Task: estimate the PET-OMat-S (machine-learned potential) result for the (101) Ir2AuZn3 surface [P4/mmm] (thickness t = 11.6 Å).
Answer: surface energy 1.64 J/m²

Task: estimate the MACE-MPA-0 (machine-learned potential) result for the (001) cupric tungstate surface [P21/c] (thickness t = 5.3 Å) (remark: not the ground state).
Answer: surface energy 0.39 J/m²

Q: What does hybrid DFT (HSE06) give for the (10-11) KRuO3 surface [R-3m] (thickness t = 4.5 Å) (remark: doubtful: it includes the strain energy of another functional's geometry)?
A: The surface energy is 0.33 J/m².

Q: What does r2SCAN+SOC give for the (111) surface of AuAg3In8 [Pm-3m] (7.6 Å film) (remark: doubtful: it includes the strain energy of another functional's geometry)?
A: The surface energy is 0.59 J/m².

Task: estimate the SevenNet-l3i5 (machine-learned potential) result for the (100) surface of YScSi [I4/mmm] (8.3 Å film).
Answer: surface energy 1.01 J/m²

Q: What does DFT (LDA) give for the (001) surface of InHBr [C2/m] (13.4 Å film) (remark: doubtful: it includes the strain energy of another functional's geometry)?
A: The surface energy is 0.15 J/m².

Q: What does SevenNet-0 (machine-learned potential) give for the (10-10) YbCdSn surface [P-62m] (thickness t = 12.9 Å)?
A: The surface energy is 0.81 J/m².

Task: estimate the MACE-MPA-0 (machine-learned potential) result for the (100) YCuSTe surface [P21/c] (thickness t = 12.4 Å).
Answer: surface energy 0.63 J/m²

Task: estimate the DFT-PBEsol result for the (101) surface of VPt [P4/mmm] (6.6 Å film).
Answer: surface energy 2.47 J/m²

Task: estimate the PET-OMat-S (machine-learned potential) result for the (100) MnAu2Ag6 surface [C2/m] (thickness t = 11.7 Å).
Answer: surface energy 0.90 J/m²

Task: estimate the MS-PBEl result for the (11-20) surface of GaAl3As3Sb [P3m1] (6.1 Å film) (remark: doubtful: it includes the strain energy of another functional's geometry).
Answer: surface energy 0.59 J/m²

Q: What does DFT-PBEsol give for the (100) Sc3GeN surface [P4/mbm] (thickness t = 12.2 Å)?
A: The surface energy is 1.54 J/m².

Q: What does DFT (r2SCAN) give for the (11-20) IrCo3Ni surface [R3m] (thickness t = 3.8 Å)?
A: The surface energy is 2.54 J/m².

Q: What does hybrid DFT (HSE06) give for the (0001) Pd3AuBi2Sb6 surface [R-3] (thickness t = 11.1 Å) (remark: doubtful: it includes the strain energy of another functional's geometry)?
A: The surface energy is 0.75 J/m².

Q: What does vdW-DF3-opt2 give for the (10-10) Ti3Co2Au3 surface [P-62m] (thickness t = 5.9 Å) (remark: doubtful: it includes the strain energy of another functional's geometry)?
A: The surface energy is 2.52 J/m².

Q: What does DFT (r2SCAN) give for the (100) surface of HfTiNi2 [P21/m] (14.2 Å film)?
A: The surface energy is 1.82 J/m².